DFT results

We ran r2SCAN+rVV10 on the reaction 1/2 F2(g) → F(surface) on aluminum (110) surface, bare before adsorption, with 1.1 × 10¹⁴ F atoms/cm² adsorbed (0.90 nm² cell) (remark: this method missed its lab check) and found that its mean reaction energy (from zero up to this coverage) is -4.56 eV. When the reaction Cl(g) → Cl(surface) on Cl-adsorbed AlN(10-10) (θ = 13.0 Cl/nm², initially adsorbate-free surface) (0.93 nm² cell) is calculated with RPBE//r2SCAN+rVV10 (remark: not checked against measurements; a rebuilt layer, which a real surface needn't reach), the mean reaction energy (from zero up to this coverage) is -2.19 eV. We ran rev-vdW-DF2//r2SCAN+rVV10 on the reaction HF(g) → HF(surface, split or whole) on HF/wz-ZnO(10-10) adsorption system (8.9 molecules nm⁻², initially bare surface) (1.34 nm² cell) (remark: not checked against measurements; a rebuilt layer, which a real surface needn't reach) and found that its mean reaction energy (from zero up to this coverage) is -1.26 eV and its mean reaction energy (from 6.0 per nm² up to this coverage) is -0.99 eV. We ran HSE06//r2SCAN+rVV10 on the reaction 1/2 H2(g) → H(surface) on Si(100)-p(2×2) + 6.8 H/nm², adsorbed on the bare buckled-dimer surface (1.18 nm² cell) (remark: r2SCAN+rVV10 missed its lab check on metals) and found that its mean reaction energy (from zero up to this coverage) is -1.09 eV and its mean reaction energy (from 5.1 per nm² up to this coverage) is -1.12 eV. We ran rev-vdW-DF2//r2SCAN+rVV10 on the reaction I(g) → I(surface) on copper (110) surface, bare before adsorption, with 8.4 × 10¹⁴ I atoms/cm² adsorbed (0.72 nm² cell) (remark: r2SCAN+rVV10 missed its lab check; a rebuilt layer, which a real surface needn't reach) and found that its mean reaction energy (from zero up to this coverage) is -2.57 eV. When the reaction OH(surface) + 1/2 F2(g) → F(surface) + 1/2 O2(g) + 1/2 H2(g) on β-Si3N4(0001) with surface densities of 6.0 nm⁻² OH and 6.0 nm⁻² NH, following replacement of 6.0 nm⁻² OH with F (1.50 nm² cell) is calculated with r2SCAN+rVV10 (remark: not checked against measurements; the starting surface has a lower form), the mean reaction energy (from zero up to this coverage) is -0.72 eV. When the reaction OH(surface) + HCl(g) → Cl(surface) + H2O(g) on α-cristobalite SiO2(101) hydroxylated with 4.9 single silanols per nm², with Cl in place of 1.2 OH per nm² (1.63 nm² cell) is calculated with RPBE//r2SCAN+rVV10 (remark: not checked against measurements), the mean reaction energy (from zero up to this coverage) is 0.14 eV and the mean reaction energy (from 0.6 per nm² up to this coverage) is 0.15 eV. We ran r2SCAN+rVV10 on the reaction O(surface) + Br2(g) → 2 Br(surface) + 1/2 O2(g) on initially bare m-HfO2(-111) after substitution of 6.9 O/nm² by 2 Br per O removed (1.31 nm² cell) (remark: not checked against measurements; a rebuilt layer, which a real surface needn't reach) and found that its mean reaction energy (from zero up to this coverage) is 0.81 eV.